- α-cristobalite SiO2(101) with 4.9 single silanols per nm², band of the bend of OH bonded to Si (mixed with the Si-O stretch of OH bonded to Si; motion of the slab's own bonds; one mode per cell) at the reacting site before the step O-SiMe3* + SiH(NMe2)3 → O-SiH(NMe2)2* + SiMe3(NMe2) (earlier: SiMe3(NMe2) binds at O-H and loses NMe2 as HNMe2), 1.6 nm² cell: rev-vdW-DF2 (remark: such values missed their lab check in r2SCAN+rVV10) harmonic vibrational frequency 974 cm-1
- amorphous In-Ga-Zn-O (In:Ga:Zn = 3:1:2), Zn atom (bonded to 4 O; 2.29 Å from the defect) at interstitial H (charge -1; as H on metal; nearest metals In at 1.9 Å, In at 2.0 Å, Zn at 2.3 Å, Zn at 2.8 Å and In at 3.2 Å): HSE06 on r2SCAN geometries (remark: such values missed their lab check; a learned potential made the glass; usually not the lowest form at this charge) ⁶⁷Zn quadrupolar coupling constant C_Q 17.5 MHz
- gaseous AlCl3(NMe3), name: trichloro(trimethylamine)aluminium: binary-encounter-Bethe (BEB) theory on Hartree-Fock orbitals with an ωB97M-V threshold (remark: this method missed its lab check) peak total electron-impact ionisation cross-section 21.2 Å²
- amorphous InGaZnO4, Zn atom (bonded to 4 O; 3.87 Å from the defect) at an O vacancy with one H 2.3 Å away (charge -1; as H on metal; the missing O was bonded to 1 In and 2 Ga; the metals nearest to the vacant site are Ga at 1.5 Å, Zn at 1.6 Å, Zn at 2.3 Å, Ga at 2.5 Å and Ga at 3.0 Å): LAK on r2SCAN geometries (remark: such values missed their lab check; a learned potential made the glass; metals trap two of the electrons, and in HSE06 such forms are almost never as stable as charge +1; the sign means little, as η is near 1) ⁶⁷Zn quadrupolar coupling constant C_Q 20.1 MHz